Computed values

We ran an optimally tuned hybrid (PBE-based, with a spin-orbit correction) on Au2BaO2 (space group I41/amd) and found that its theoretical excess of the least direct gap over the band gap, by the optimally tuned hybrid is 0.00 eV.
When As3Cu5O12 (space group C2/c) (temperature: 300) is calculated with Boltzmann equation in r²SCAN+U, the mean width of the phonons, as a share of their frequency, in r2SCAN+U at 300 K is 3.2 % and the share of the lattice thermal conductivity that is tunnelling between modes in r2SCAN+U at 300 K is 30 %.
When CsLaNi8P8Sr2 (space group P4/nmm) is calculated with r2SCAN meta-GGA, the volume is 17.7 Å³ per atom.
When NiGeO3 (space group R-3) (temperature: 300) is calculated with Boltzmann equation in r²SCAN (remark: without scattering by spins), the mean lattice thermal conductivity in r2SCAN at 300 K is 17.6 W/(m K), the lattice thermal conductivity in its worst direction at 300 K by the Boltzmann equation in r2SCAN is 16.19 W/(m K) and the ratio of the best direction's lattice thermal conductivity to the worst's at 300 K by the Boltzmann equation in r2SCAN is 1.13.
We ran Boltzmann equation in r²SCAN on Al4Co2O9 (space group P-3c1) (temperature: 300) and found that its mean lattice thermal conductivity at 300 K by the Boltzmann equation in r2SCAN is 29.04 W/(m K), its lattice thermal conductivity in r2SCAN at 300 K in the worst direction is 28.0 W/(m K), its ratio of the best direction's lattice thermal conductivity to the worst's at 300 K by the Boltzmann equation in r2SCAN is 1.06, its mean width of the phonons, as a share of their frequency, at 300 K by the Boltzmann equation in r2SCAN is 0.56 % and its share of the lattice thermal conductivity that is tunnelling between modes at 300 K by the Boltzmann equation in r2SCAN is 2.33 %.
We ran r2SCAN meta-GGA on 12H-Al5N5O2Si (space group P63mc) and found that its bulk modulus is 225 GPa.
We ran r2SCAN meta-GGA on a (2 1 0)-oriented surface of BeS2 (space group Pa-3) and found that its surface energy is 0.17 J/m².
We ran r2SCAN meta-GGA on Cu4GeLi2Si (space group P4/mmm) and found that its shear modulus is 55 GPa and its Young's modulus is 141 GPa.
When GaO6Sc3 (space group R-3) is calculated with Boltzmann equation in r²SCAN, the share of the lattice thermal conductivity that is tunnelling between modes at 300 K by the Boltzmann equation in r2SCAN is 6.36 %, the ratio of the best direction's lattice thermal conductivity to the worst's at 300 K by the Boltzmann equation in r2SCAN is 1.09, the lattice thermal conductivity in its worst direction at 300 K by the Boltzmann equation in r2SCAN is 12.03 W/(m K), the mean width of the phonons, as a share of their frequency, at 300 K by the Boltzmann equation in r2SCAN is 1.53 % and the mean lattice thermal conductivity in r2SCAN at 300 K is 12.7 W/(m K).
When SSeW (space group P63mc) (carriers: holes) is calculated with PBEsol, with HSE06's band energies, the acoustic phonons' share of the holes' resistance, to the nearest 5% is 60 % and the holes' density-of-states mass on HSE06's bands is 0.61 mₑ.
We ran r2SCAN meta-GGA on Ga2GeTe (space group I-42d) and found that its theoretical least direct gap is 0.67 eV.
We ran HSE06 hybrid DFT on B6N6PbSb2Te (space group P3) and found that its theoretical band gap is 0.46 eV.